First-principles data

InAu₅P (P4/mmm); HSE06; density of electronic states g(E) within roughly 0.2 eV on either side of the Fermi level: 0.256 states/eV per atom
CdTa₂Cl₆ (C2/m), in the V₂CdCl₆ lattice; HSE06+D3(BJ); density of electronic states g(E) within roughly 0.2 eV on either side of the Fermi level: 0.204 states/eV per atom
Pt₂HfMg (Fm3̄m); PBEsol; density of electronic states g(E) within roughly 0.2 eV on either side of the Fermi level: 0.468 states/eV per atom; average band velocity magnitude at E_F: 7.913 10⁵ m/s; Voigt–Reuss–Hill shear modulus: 43.54 GPa; E_VRH: 120.5 GPa; c11: 199.1 GPa; c12: 160.6 GPa
ZnCuAgGeTe₄ (I4̄), (001) biaxial strain, ε = +0.75%; PBEsol; density of electronic states g(E) within roughly 0.2 eV on either side of the Fermi level: 0.124 states/eV per atom; ΔE vs. the undeformed cell: 0.526 meV/atom; average in-plane stress (tensile positive): 0.388 GPa